First-principles data

formula	case	theory	remark	result
amorphous Si₃N₄ with surface densities of 4.3 NH₂ and 4.3 NH per nm²	reaction Ru(chd)(CO)3 → Ru(chd)(CO)2* + CO (Ru(chd)(CO)3 = tricarbonyl(1,3-cyclohexadiene)ruthenium) at a full inhibitor layer of acetic acid (bound by AcOH + NH2* → C2H3O2* + NH3; 4.3 per nm²), less one molecule per cell,, 10 Pa gas pressure, 1.16 nm² cell	transition-state theory on ωB97M-V//r²SCAN+rVV10	not checked against measurements; an unconfirmed saddle; its edge-sharing tetrahedra may be unusually reactive; one patch of a glass that a learned potential made; the slab has a lower form; with estimated vibrations	log10 of the net rate per site in s⁻¹ at 150 °C, for this reaction in the absence of competing ones -8.6; log10 of the net rate per site in s⁻¹ at 250 °C, for this reaction in the absence of competing ones -7.0; log10 of the net rate per site in s⁻¹ at 350 °C, for this reaction in the absence of competing ones -5.9
non-crystalline SiO₂ with 4.1 surface OH groups per square nanometer	reaction [C4H11O2Si]* + Ru(tmm)(CO)3 → [C4H11O2Si]Ru(tmm)(CO)2* + CO (Ru(tmm)(CO)3 = tricarbonyl(trimethylenemethane)ruthenium) at a full inhibitor layer of butyltrihydroxysilane (bound by Si(nBu)(OH)3 + H* → SiC4H11O2* + H2O; 2.8 per nm²), 10 Pa gas pressure, 1.45 nm² cell	transition-state theory on HSE06-D3(BJ)//r²SCAN+rVV10	not checked against measurements; an unconfirmed saddle; one patch of a glass that a learned potential made; the separated products may be too high; the slab has a lower form; with estimated vibrations	log10 of the net rate per site in s⁻¹ at 150 °C, for this reaction in the absence of competing ones -14.7; log10 of the net rate per site in s⁻¹ at 250 °C, for this reaction in the absence of competing ones -12.2; log10 of the net rate per site in s⁻¹ at 350 °C, for this reaction in the absence of competing ones -10.5
bare W(110) surface	reaction HfCp(NMe2)3 → Hf(NMe2)3* + C5H5* (HfCp(NMe2)3 = (cyclopentadienyl)tris(dimethylamido)hafnium), 10 Pa gas pressure, 1.13 nm² cell	transition-state theory on r²SCAN+rVV10	this method missed its lab check on sticking probabilities; a higher saddle may lie on the way; crowded by its periodic images; the adsorbed molecule has a nearly broken bond; the product can fall back, so it assumes a further step that takes 1 s; the saddle may be that of another motion; with estimated vibrations	log10 of the net rate per site in s⁻¹ at 150 °C, for this reaction in the absence of competing ones -7.0; log10 of the net rate per site in s⁻¹ at 250 °C, for this reaction in the absence of competing ones -6.0; log10 of the net rate per site in s⁻¹ at 350 °C, for this reaction in the absence of competing ones -5.4; log10 of the net rate per site in s⁻¹ at 450 °C, for this reaction in the absence of competing ones -5.0